Hf-Ta-Nb compound HfTa5Nb4 (P4/mmm) | r²SCAN | reflectance (450 nm) 46 % | reflectance (550 nm) 43 % | reflectance (633 nm) 55 % | reflectance (650 nm) 59 %
C15H13N3O5 (P-1) | r2SCAN+rVV10 | distance to the next valence band 0.00 eV